Q: What does LAK on r2SCAN geometries give for R3m InGaZnO4 with Ge substituted for 4% of the Ga atoms (4.9×10²⁰ cm⁻³) (gallium and zinc occupying different crystal layers, neutral dopant superlattice, r2SCAN cell parameters of the undoped host, SOC excluded) (remark: the same calculation in HSE06 missed its lab check)?
A: The m*_opt ∥ c (undoped host, rigid bands, same n) is 0.361 m_0 and the optical effective mass normal to c of the undoped host at the same electron density in the rigid-band approximation is 0.358 m_0.

Q: What does LAK on r2SCAN geometries give for an O atom (bonded to 3 In and 1 Zn; 2.50 Å from the defect) at interstitial H (charge +1; as a hydroxyl; nearest metals In at 2.6 Å, In at 2.6 Å, In at 2.7 Å, In at 2.7 Å and In at 2.8 Å) in amorphous In-Ga-Zn oxide (In:Ga:Zn = 5:1:3) (remark: such values missed their lab check; a learned potential made the glass)?
A: The ¹⁷O NMR quadrupolar coupling parameter C_Q is -1.81 MHz.

Task: estimate the LAK on r2SCAN geometries result for a Zn atom (bonded to 4 O; 2.75 Å from the defect) at an O vacancy (charge 0; the missing O was bonded to 1 In, 1 Ga and 2 Zn; nearest metals Zn at 1.6 Å, Zn at 1.7 Å, In at 2.2 Å, Ga at 2.4 Å and Zn at 2.8 Å) in amorphous InGaZnO_x (In/Ga/Zn molar ratio 1/3/6) (remark: such values missed their lab check; a learned potential made the glass).
Answer: ⁶⁷Zn quadrupolar coupling constant C_Q 29.2 MHz

Task: estimate the RPBE//rev-vdW-DF2 result for the reaction Ir(cod)* → Ir* + cod* on Ir(100) (cod: 1,5-cyclooctadiene) (remark: this method puts whole depositions too far uphill).
Answer: ΔrE for separately adsorbed species 1.15 eV

Q: What does optB88-vdW//rev-vdW-DF2 give for AlCpCl2 adsorbed on Al-terminated NiAl(100) (remark: the same calculation in rev-vdW-DF2 missed its lab check; an adsorbate's ring lies on the surface, and has nearly left its metal; some starts fell apart, so it may be short-lived)?
A: The surface binding energy of the adsorbate, Eb (negative if bound) is -3.38 eV and the formation energy w.r.t. Al(s) + CH4(g) + HCl(g) + H2(g) is 0.04 eV.

Task: estimate the r2SCAN+rVV10 result for single Hf atom on suspended single-layer 1T-TiS2 with one V_S in the top face (adatom binding site reached from the lower side) (remark: this method missed its lab check; the atom pulls one of the sheet's from its place).
Answer: height above the mid-plane of the sheet -2.44 Å

Task: estimate the DFT (r2SCAN) result for an In atom (neighbours O at 2.13, 2.16, 2.21, 2.22, 2.25 and 2.29 Å; nearest metal Zn at 3.09 Å; 4.9 Å from the defect) at an O vacancy with one H 2.3 Å away (charge 0; as H on metal; the missing O was bonded to 3 In; the metals nearest to the vacant site are In at 1.9 Å, In at 2.1 Å, In at 2.2 Å, In at 2.9 Å and In at 3.3 Å) in a-In-Zn-O (cation ratio In:Zn = 5:1) (remark: a learned potential made the glass; it may ionize in a larger cell; this form is never the stable one in HSE06).
Answer: integrated s spin density within the atom's PAW sphere 0.003 electrons, np↑ − np↓ within the atomic PAW sphere 0.002 electrons and atomic d spin population ρd within the PAW radius 0.001 electrons

Q: What does ωB97M-V//ωB97X-D3(BJ) give for the gas-phase dissociative ionization e⁻ + Zr(NMe2)(OH)3 → Zr(OH)3 + NMe2⁺ (rearranged) + 2 e⁻ (remark: not checked against measurements)?
A: The thermodynamic threshold (T = 0 K) is 9.40 eV.

Q: What does DFT (r2SCAN) give for an In atom (with a share of the trapped electrons; neighbours O at 2.05, 2.18 and 2.24 Å; nearest metal In at 2.69 Å; 2.12 Å from the defect) at an O vacancy holding one H (charge -1; as H on metal; the missing O was bonded to 4 In; nearest metals In at 1.8 Å, In at 2.1 Å, In at 2.5 Å, In at 2.5 Å and Ga at 3.4 Å) in amorphous InGaZnO_x (In/Ga/Zn molar ratio 4/1/1) (remark: such values missed their lab check, which had only other elements; a learned potential made the glass; it may ionize in a larger cell; metals trap two of the electrons, and in HSE06 such forms are almost never as stable as charge +1)?
A: The C_Q (e²qQ/h) of ¹¹⁵In is -405 MHz and the quadrupole asymmetry parameter η is 0.34.

Task: estimate the rev-vdW-DF2//r2SCAN+rVV10 result for the reaction SiH3* → SiH2* + H* (decomposition of an adsorbed fragment; the group's H moves to a surface Ge atom that is two bonds from its site, and its Si atom bonds to a surface Ge atom that is two bonds from its site) at the two atoms of one dimer (Ge-SiH3 and Ge-H) on otherwise clean germanium(001)-2×1, strained by −1.5% in-plane (surface cell area 2.48 nm²) (remark: not checked against measurements).
Answer: reaction energy to the product, at the best site found -0.08 eV

Q: What does DFT (r2SCAN) give for interstitial N next to interstitial N in wurtzite AlN [P63mc] (charge -1, C1 symmetry, local vibrational mode: the highest of 3 found about its light atoms, mainly a stretch of N-N) (remark: the defect has a further local mode, which wasn't calculated)?
A: The KE(N)/KE(mode) for one of the defect's two N atoms is 0.50, the fraction of the mode's kinetic energy on the other of the two defect N atoms is 0.48 and the inclination to the c axis of the motion of one atom of the defect's nitrogen pair is 33 deg.

Task: estimate the DFT (r2SCAN) result for interstitial Na (Na_i) diffusion in cubic tungsten mononitride [Pm-3m].
Answer: net Bader charge of the Na atom in the transition state 0.79 e, m_Na at the TS 0.01 Bohr magnetons, V_rel (saddle point) 12.5 Å^3 and closest Na-N contact in the saddle-point configuration 2.11 Å

Q: What does r2SCAN+rVV10 give for a free-standing (-111) film of 6 cation layers cut from monoclinic (P21/c) HfO2 (2×1 cell, bare, doped with 2 Y for Hf and 1 O vacancy per 87 Å² cell, dopants in the outermost cation layer) (remark: this method missed its lab check)?
A: The ΔE_seg of Y from the middle of the slab (favorable if < 0) is -1.350 eV per Y.

Q: What does r2SCAN+rVV10 give for the reaction W-O + H2 → W-H + H-O of one molecule with one W-O bond in glassy WO3 (representative W–O bond, 1.69 Å long, attacked W 5-coordinated by O, leaving O 1-coordinated by W) (remark: not checked against measurements; a learned potential made the glass; its cells are open ones, with large voids; the search is unsure in glasses with a metal)?
A: The ΔE(free molecule + empty glass → pre-reaction complex) is -0.08 eV.

Task: estimate the DFT (PBEsol) result for cubic scandium trialuminide [Pm-3m] (L1_2 ordered cubic structure, compression along [111] under uniaxial stress (other components relaxed)).
Answer: true stress in compression at 12% strain 29.2 GPa

Task: estimate the PBEsol on HSE06 geometries result for W on Hf's site next to interstitial H in monoclinic HfO2 [P21/c] (charge 0, spin 1/2, about C1 symmetry, nucleus: O with 2 Hf at 2.04 to 2.14 Å, 1 W at 2.06 Å and 1 H at 2.07 Å, 2.06 Å from the atom with the most spin).
Answer: isotropic part of the ¹⁷O hyperfine tensor 2.46 MHz, axial component of the ¹⁷O hyperfine tensor, (A∥ − A_iso)/2 -5.44 MHz, nuclear quadrupole coupling constant of ¹⁷O -3.32 MHz and net spin within the atom's Voronoi cell 0.042 electrons